Simulation summary

crystal  system  method  remark  result
CuI* dissociation step to Cu* + I* on θ-phase CuAl<sub>2</sub>(001), Al termination, 6.8 CH<sub>3</sub> per nm² precoverage  slab area 1.46 × 10⁻¹⁴ cm² per cell  harmonic transition-state theory on optB88-vdW//rev-vdW-DF2  the same calculation in rev-vdW-DF2 missed its lab check on clean surfaces' barriers; the surface itself rearranges; the layer rearranges into a higher form than its reference, and a lower one may exist; no saddle, as the path falls straight to the products  log10(k<sub>f</sub>/s⁻¹) at 200 °C 9.9; log10(k<sub>f</sub>/s⁻¹) at 300 °C 10.3; log10(k<sub>f</sub>/s⁻¹) at 400 °C 10.5; log10(s<sub>r</sub>) at 300 °C, with s<sub>r</sub> the reactive sticking coefficient without blocking by the layer 0.0
reaction Rh(cod)(Cp)* → Rh(cyclo[CH2CH2CHCHCH2CHCHCH])(Cp)* + H* on Rh(211) precovered with 11.2 H per nm²  1.78 nm² cell, cod: 1,5-cyclooctadiene  harmonic transition-state theory on RPBE//rev-vdW-DF2  an adsorbate's ring lies on the surface, and has nearly left its metal; the barrier may be too high, as the path starts above the reactants' lowest state; may be too fast, as any rise to the separated fragments isn't counted; the reactant is unbound in this method, so this means little  log10(k<sub>f</sub>/s⁻¹) at 200 °C -0.8; log10(k<sub>f</sub>/s⁻¹) at 300 °C 1.5; log10(k<sub>f</sub>/s⁻¹) at 400 °C 3.1